Computed values

DFT (PBEsol) gives a Zn3HgS4(11-20) slab in P3m1, No. 156 (7.7 Å thick film) an ionization potential (IP) of 6.05 eV. MACE-MPA-0 (machine-learned potential) predicts that Bi3Au2 in P6_3/mmc, No. 194 has a frequency of the lowest Γ-point optical mode (negative values denote imaginary frequencies) of 20.99 cm-1. r²SCAN+D3(BJ) predicts that a 2D form of Re2STe3 in P-1, No. 2 (N = 2 layers) has a conduction band minimum below the vacuum level of 4.05 eV. DFT (r2SCAN) predicts that Al3CuY2 in P3m1, No. 156 has a formation enthalpy of -0.49 eV/atom. hybrid DFT (HSE06) gives an Al2CuPd6(100) slab in Fmmm, No. 69 (6.0 Å thick film) (remark: doubtful: it includes the strain energy of another functional's geometry) a surface energy σ of 1.51 J m⁻². hybrid DFT (HSE06) predicts that Nb substituting for Ta (NbTa) in Ni2TaMg in P4/mmm, No. 123 (1 in every 8 substituted) (remark: doubtful: it includes the strain energy of another functional's geometry) has a ΔE_sub of 0.26 eV. BEEF-vdW predicts that Lu substituting for Ba (LuBa) in 2H-barium nickel trioxide (1 in every 6 substituted) (remark: doubtful: it includes the strain energy of another functional's geometry) has a ΔE_sub of -0.43 eV. DFT (PBEsol) gives neutral antisite Se on the S sublattice (SeS) (site 2 of 5) in a sheet of SnHf2S5Se (27-atom cell, μi = μi(pure element)) a formation energy E_f of 0.23 eV. optB88-vdW gives Hf4Se5S3 in Pm, No. 6 a conduction-band effective mass of 0.41 m₀. PET-OMat-S (machine-learned potential) gives GaAlGe4Sb2 in I-4, No. 82 a bulk modulus of 47 GPa. DFT (r2SCAN) gives a (110) film of Sr2AuBi (about 8 Å thick) an ionization potential (IP) of 3.08 eV. HSE06+D3(BJ) gives a neutral missing S atom (VS) (site 7 of 10) in NbSn3TiS10 in P3m1, No. 156 (calculated in a cell of 45 atoms) a mean density of states in a window of roughly ±0.4 eV centred on EF of 0.141 states/eV per atom.